With DFT-r2SCAN, we obtain for La_Hf in the TiN(111)/m-HfO₂(001)/TiN(111) stack (in monoclinic HfO₂, 7.7 Å from the outermost electrode layer at interface 2, site with 7 O nearest neighbours, areal density 6.3×10¹³ cm⁻²) (remark: one site in one model) a number of Bader electrons that the electrode gains from the defect of -0.06, a length of the La atom's shortest bond, to O of 2.250 Å and a Bader charge of the La atom of 2.15 e.
Calculations on Cl_O in the TiN(001)/a-ZrO₂/TiN(001) stack with 5.2 excess O per nm² (mixed Ti/Zr site (1 Ti, 2 Zr), 2.1 Å from the electrode's outermost plane at interface 1, 8.6×10¹³ cm⁻²) with DFT-r2SCAN (remark: one site in one model) yield a number of Bader electrons that the electrode gains from the defect of 0.28, a length of the Cl atom's shortest bond, to Ti of 2.350 Å and a Bader charge of the Cl atom of -0.68 e.